Calculated properties

At the r2SCAN+rVV10 level, RuTcI6 (P-31m) shows a theoretical density of 5.85 g cm⁻³, an energy above the lowest-energy combination of other phases of -2 meV atom⁻¹ and an atomisation energy per atom of 2.94 eV atom⁻¹.
At the r2SCANh level, Bi3 Br2 Na1 O4 (Amm2) shows a cell volume per atom of 19.5 Å³/atom.
At the r2SCAN level, Ac3 Bi1 Pd4 (Pmmm) shows a theoretical band gap of 0.00 eV.
At the HSE06 level, CsGeBr3 (Amm2) shows a theoretical band gap of 1.51 eV.
At the r2SCAN level, Al2 Pd1 Sr1 (Cmcm) shows a ΔHf of -0.66 eV atom⁻¹.
At the r2SCAN level, Co1 Ga2 Ni1 (P4/mmm) shows a net spin moment of 0.21 Bohr magnetons per atom.
At the r2SCAN+rVV10 with independent particles and HSE06's gap, at long wavelengths level, vacancy-ordered double perovskite Rb2PtBr6 (Fm-3m) (gap: HSE06, wavelength: 589, thickness: 500) shows a n(0) (IPA) of 2.11 and a zero-frequency birefringence at the independent-particle level of 0.000.
According to r2SCAN+rVV10, Ba2MgCd3Bi4 (P4/nmm) has a ΔHf of -0.59 eV atom⁻¹.
At the r2SCAN+rVV10 level, Br6 K2 Sb1 (P2₁/c) shows a net spin moment of 0.00 Bohr magnetons per atom.
According to PBE, Br4 Cs4 I1 Tl1 (P1̄) has a theoretical density of 3.95 g cm⁻³, an energy above the lowest-energy combination of other phases of 19 meV atom⁻¹ and an atomisation energy per atom of 2.73 eV atom⁻¹.
At the r2SCAN+D4 level, Cl7 Pt1 Y1 (R3) shows a cell volume per atom of 27.7 Å³/atom.
According to r2SCAN+U+rVV10, Br4 Se1 Ti2 (C2/m) has a maximum local moment m_max of 0.85 μB, a magnetization of 0.00 T and an energy change from FM to the most stable non-FM ordering of -35 meV per magnetic atom.